First-principles data

HSE06 gives RbIn₂AcBr₆ (#146) a calculated band gap of 3.91 eV.
HSE06 predicts that scacchite (MnCl₂) has a calculated band gap of 4.67 eV.
HSE06 predicts that C₃H₇NNiO₇ (#19) has a calculated band gap of 5.84 eV.
HSE06 gives HgMn₄Cl₈ (#12) a calculated band gap of 2.83 eV.